Calculated properties

MgO, substitutional C on the O site (CO), charge +1, spin 3/2, about Oh symmetry, nucleus: Mg with 5 O at 1.98 to 2.10 Å and 1 C at 2.25 Å, 2.25 Å from the atom with the most spin, mean of 6 alike by HSE06 (remark: the isotropic part lacks core polarization) → principal ²⁵Mg hyperfine value (smallest in size) -0.21 MHz, principal ²⁵Mg hyperfine value (middle in size) -0.22 MHz, principal ²⁵Mg hyperfine value (largest in size) -2.57 MHz
ZnO, complex formed by substitutional Mg on the Zn site and a Zn vacancy (MgZn–VZn), charge -1, spin 1/2, about Cs symmetry, nucleus: Mg with 4 O at 1.88 to 1.98 Å, part of the defect, 3.36 Å from the atom with the most spin by HSE06 (remark: the isotropic part lacks core polarization) → principal ²⁵Mg hyperfine value (smallest in size) -0.11 MHz, principal ²⁵Mg hyperfine value (middle in size) 0.16 MHz, principal ²⁵Mg hyperfine value (largest in size) 0.19 MHz
beta-Si3N4 in P63/m, Mg on Si's site next to O on N's site, charge 0, spin 1/2, on the N site with 3 Si at a mean 1.74 Å, about C1 symmetry, nucleus: Mg with 3 N at 1.91 to 2.00 Å and 1 O at 1.96 Å, part of the defect, 2.0 Å from the atom with the most spin by HSE06 (remark: the isotropic part lacks core polarization) → principal ²⁵Mg hyperfine value (smallest in size) 2.77 MHz, principal ²⁵Mg hyperfine value (middle in size) 3.20 MHz, principal ²⁵Mg hyperfine value (largest in size) 3.40 MHz
4H-SiC, complex formed by substitutional Mg on the Si site and a Si vacancy (MgSi–VSi), 4H polytype, charge +1, spin 3/2, on the quasi-cubic site of Si and the quasi-cubic site of Si, about C1 symmetry, nucleus: Mg with 4 C at 2.10 to 2.49 Å, part of the defect, 3.6 Å from the atom with the most spin by HSE06 (remark: a state with opposed spins is lower; the ground state is unsure; the isotropic part lacks core polarization) → principal ²⁵Mg hyperfine value (smallest in size) 0.98 MHz, principal ²⁵Mg hyperfine value (middle in size) 3.96 MHz, principal ²⁵Mg hyperfine value (largest in size) 4.15 MHz
quartz (SiO2) in P3221, trigonal, complex formed by substitutional B on the Si site and substitutional Mg on the Si site (BSi–MgSi), charge -2, spin 1/2, about C1 symmetry, nucleus: Mg with 4 O at 1.87 to 2.00 Å, part of the defect, 2.0 Å from the atom with the most spin by HSE06 (remark: the isotropic part lacks core polarization) → principal ²⁵Mg hyperfine value (smallest in size) 2.35 MHz, principal ²⁵Mg hyperfine value (middle in size) 3.07 MHz, principal ²⁵Mg hyperfine value (largest in size) 3.21 MHz
beta-Ga2O3 in C2/m, Mg on Ga's site, charge +1, spin 1, on the Ga site with 6 O at a mean 2.00 Å, about C1 symmetry, nucleus: Mg with 6 O at 1.99 to 2.15 Å, part of the defect, 2.15 Å from the atom with the most spin by HSE06 (remark: the isotropic part lacks core polarization) → principal ²⁵Mg hyperfine value (smallest in size) 1.43 MHz, principal ²⁵Mg hyperfine value (middle in size) 1.55 MHz, principal ²⁵Mg hyperfine value (largest in size) 1.84 MHz